rock-salt lead polonide, (110) face, d$_{slab}$ = 11.6 Å by hybrid DFT (HSE06) → computed band gap 0.39 eV
intermetallic La$_{2}$Au$_{3}$Ag (Fmmm), Cd substitutional on Au ($\mathrm{Cd_{Au}}$) (site 1 of 2), 1 in every 18 substituted by DFT (PBEsol) (remark: doubtful) → substitution energy 0.34 eV
intermetallic MgPt$_{5}$Al$_{2}$ (I4/mmm), (100) face, d$_{slab}$ = 8.0 Å by HSE12 (remark: doubtful: it includes the strain energy of another functional's geometry) → surface energy 1.80 J/m2
iron cobalt silicide (FeCoSi) (P-62m), neutral Fe monovacancy ($\mathrm{V_{Fe}}$), 27-site supercell by AM05 → density of states within about 0.4 eV of the Fermi level 0.940 states/eV per atom, spin polarisation near the Fermi level -52.49 %, net spin moment of the cell 22.93 μB, largest spin moment on one atom 2.516 μB
HfZr4CN4 (Imm2) by DFT (PBEsol) → volume 11.9 Å³/atom
calcium iridium phosphide (CaIrP), (100) surface slab, film thickness ~8 Å, plane indexed on the ordered lattice by HISS → computed band gap 0.00 eV
Ca3In4Ge2 (P31m), Pb substituting for In (12-fold site), 1 in 12 by hybrid DFT (HSE06) (remark: doubtful: it includes the strain energy of another functional's geometry) → substitution energy 0.38 eV
intermetallic Y$_{4}$CoAg (C2/c), (010) face, d$_{slab}$ = 12.1 Å by DFT (PBEsol) → work function 3.20 eV
intermetallic Y$_{2}$VIr$_{3}$ (R-3m), Mo substitutional on vanadium ($\mathrm{Mo_{V}}$), 1 in every 4 substituted by DFT (PBEsol) → substitution energy 0.61 eV
intermetallic Sc$_{3}$Pt$_{2}$Zn$_{9}$ (C2/m), neutral Sc monovacancy ($\mathrm{V_{Sc}}$) (next to 4 Pt and 12 Zn), 28-site supercell by DFT (r2SCAN) → mean outward shift of the defect site's first shell of neighbours -0.032 Å, largest shift of a host atom 0.335 Å
beta-molybdenum diboride, Co substitutional on Mo ($\mathrm{Co_{Mo}}$), 1 in every 8 substituted by hybrid DFT (HSE06) → density of states within about 0.4 eV of the Fermi level 0.208 states/eV per atom, spin polarisation near the Fermi level -11.49 %, net spin moment of the cell 2.954 μB, largest spin moment on one atom 2.182 μB
TiAl3-type VPd$_{3}$, In substitutional on Pd ($\mathrm{In_{Pd}}$) (site 2 of 2), 1 in every 24 substituted by DFT (r2SCAN) → lattice constant a 3.856 Å, lattice constant c 7.895 Å, mean distance from the doped site to its 12 nearest neighbours 2.794 Å, change in volume per atom 1.646 %
yttrium iridium silicide (Y$_{2}$IrSi) (C2), Ag substitutional on Ir ($\mathrm{Ag_{Ir}}$), 1 in every 7 substituted by r²SCAN+SOC → density of states within about 0.4 eV of the Fermi level 0.706 states/eV per atom
Fe$_{5}$Sb$_{2}$As$_{2}$ (Imm2) by DFT (r2SCAN) → mean distance from As to its 7 nearest neighbours 2.603 Å
intermetallic Pt$_{3}$NiCuAl$_{3}$ (R3), Pd substitutional on Ni ($\mathrm{Pd_{Ni}}$), 1 in every 4 substituted by vdW-DF3-opt1 → density of states within about 0.4 eV of the Fermi level 0.406 states/eV per atom
Te$_{4}$O$_{9}$ (R-3), Mn substitutional on Te ($\mathrm{Mn_{Te}}$) (4-fold site), 1 in every 8 substituted by LDA+U → computed widest gap near the Fermi level 1.512 eV, computed gap between filled and empty levels 1.512 eV